Calculated properties

Task: estimate the HSE06@PBE result for GeSi2O6 [C222] (+1.6% biaxial strain in (010), no Poisson relaxation).
Answer: calculated band gap 6.1 eV

Q: What does PBEsol give for NbTaLi2O6 [R-3] (ε_biax = -2% in the (0001) plane)?
A: The calculated band gap is 2.9 eV.